DFT results

Crystal, System, Theory, Remark, Smallest-magnitude principal value of the ¹⁴N hyperfine tensor [MHz], Nitrogen-14 hyperfine interaction tensor eigenvalue with the middle absolute value [MHz], A(¹⁴N) principal value (largest in magnitude) [MHz], Part of the ¹⁴N hyperfine constant a_iso due to core-electron spin polarization [MHz]
beta-trisilicon tetranitride, "As substitutional on Si, charge 0, spin 1/2, about Cs symmetry, nucleus: N with 2 Si at 1.73 Å and 1 As at 1.84 Å, 1.84 Å from the atom with the most spin", HSE06, this charge is never the stable one, 28.4, 29.0, 39.2, -2.54
wurtzite gallium(III) nitride, "defect pair of H in an interstitial position and F in an interstitial position, charge +1, spin 1/2, about C1 symmetry, nucleus: N with 4 Ga at 1.93 to 1.96 Å, 2.56 Å from the atom with the most spin", HSE06, "a lower, rearranged state exists", 8.22, 8.27, 20.7, -3.95